monoclinic Au5In2Ge2 (space group C2/m) / r²SCAN / average volume per atom: 21.3 Å³ per atom
tetragonal BaMg2AgAu (space group I4mm) / r²SCAN / modulus of the magnesium nuclear quadrupole coupling e²Qq/h: 1.62 MHz / highest pure quadrupole resonance frequency of magnesium: 0.456 MHz / V_zz(Ag): -6.57 ×10²¹ V/m² / silver electric field gradient (EFG) asymmetry parameter: 0.00
orthorhombic Zr3NiIr2Zn2Al (space group Amm2) / r²SCAN / density of states at the Fermi energy: 0.75 per eV per atom
tetragonal KGdTa2O7 (space group P4/mmm) / r²SCAN / separation of the two highest valence bands in the VBM spin channel: 0.00 eV
monoclinic TaRh2Ir8 (space group C2/m) / r²SCAN / average interband contribution to Im(ε) in the 800–2500 nm range: 98
orthorhombic Y7Co2Te2 (space group Imm2) / r²SCAN / stiffness coefficient c11: 106 GPa / stiffness coefficient c12: 37.0 GPa / stiffness coefficient c13: 38.3 GPa / stiffness coefficient c22: 101 GPa / stiffness coefficient c23: 38.5 GPa / stiffness coefficient c33: 92.9 GPa
Ti2NiAs (space group P21/m) / r²SCAN / density of states at the Fermi energy: 0.67 per eV per atom
rhombohedral Ba12IrPd6 (space group R-3), 193Ir Mössbauer spectroscopy / r²SCAN / Ir isomer shift relative to Ir metal: 3.25 mm/s
LaPTe (space group Pnma) / r2SCAN+rVV10 shifted to the HSE06 gap / n_∞: 3.33 / clamped-ion dielectric permittivity ε(∞): 11.1 / refractive index at 589 nm: 3.68 / long-wavelength refractive-index anisotropy: 0.154 / Δn(589 nm): 0.316 / photon energy at which the direct absorption coefficient reaches 1 μm⁻¹: 1.28 eV
monoclinic GeIrS (space group P2_1/c) / HSE06 / calculated lowest direct bandgap: 1.80 eV / calculated SOC-corrected band gap: 1.49 eV / calculated direct band gap with SOC: 1.65 eV
tetragonal Ca2Zn4AlGe3 (space group P-4m2) / r²SCAN (remark: metallic, and in good metals electrons carry most of the heat) / B/G ratio: 1.95 / longitudinal sound velocity: 4.76 km/s / shear wave velocity: 2.63 km/s / Debye velocity: 2.93 km/s / θ_Debye: 327 K / minimal lattice thermal conductivity (k_min): 0.79 W m⁻¹ K⁻¹
tetragonal YFe2SiB (space group I4mm) / r²SCAN / heat of formation: -0.41 eV per atom